Simulation summary

Rb2PtI4 (P4/mmm) was studied in DFT-HSE06, where its theoretical electronic band gap equals 2.47 eV. Ba2CuO2Cl2 (I4/mmm) was studied in DFT-r2SCAN, where its density equals 5.24 g cm⁻³, its E_hull (compound itself excluded from the hull) equals 9 meV per atom and its cohesive energy per atom equals 4.67 eV/atom. Rb3Eu2H7 (I4/mmm) was studied in DFT-PBE, where its net magnetic moment μ equals 1.17 μ_B/atom. Within DFT-r2SCAN, Zr6FeAl2 (P-62m) is found to have a gravimetric H2 uptake in the first step of 0.43 %. Ca3AgOsO6 (R-3c) was studied in DFT-r2SCAN, where its theoretical electronic band gap equals 1.38 eV. Within G0W0@r²SCAN, BePO3F (R3) (start: r²SCAN) is found to have a smallest direct quasiparticle gap from G0W0 on top of r2SCAN of 10.83 eV and a r2SCAN-based G0W0 direct–fundamental gap difference of 0.17 eV. Within DFT-r2SCAN, MgOsN2 (I-42d) (treated as non-magnetic) is found to have a formation energy of -0.09 eV/atom. KIO4 (I41/amd) was studied in DFT-r2SCAN, where its formation energy equals -0.71 eV/atom. Experiment gives KIO4 (I41/a) a formation enthalpy of -467.23 kJ/mol (298 K). Tl2HgS2 (C2/m) was studied in r²SCAN+rVV10, where its net magnetic moment μ equals 0.00 μ_B/atom. Within DFT-r2SCAN, NbBO4 (I41/amd) is found to have a density of 5.23 g cm⁻³, an E_hull (compound itself excluded from the hull) of -53 meV per atom and a cohesive energy per atom of 6.80 eV/atom. In the lab, it shows a density of 5.27 g/cm³ (zircon type, X-ray density). Within an optimally tuned hybrid (PBE-based), HfMoO4(TeO3) (P3) is found to have a tuned fraction of short-range exact exchange of 27.5 % and a Wannier function spread (tuning orbital) of 0.95 Å². RuPSe (P21/c) was studied in r²SCAN+rVV10, where its formation energy equals -0.71 eV/atom. K2P4O11 (C2) was studied in DFT-PBEsol, where its net magnetic moment μ equals 0.00 μ_B/atom. Within r²SCAN+U, Cr2O5 (P1) is found to have a theoretical electronic band gap of 0.82 eV. ZrCo4P2 (P42/mnm) was studied in DFT-r2SCAN, where its largest atom-resolved magnetic moment equals 1.18 Bohr magnetons, its magnetic polarization J equals 0.00 T, its absolute spin polarisation at the Fermi level equals 0.0 % and its energy of the lowest non-ferromagnetic order relative to the ferromagnetic state equals -11 meV per magnetic atom. Li3SbS3 (Pna21) was studied in DFT-r2SCAN, where its volume equals 19.7 Å^3/atom.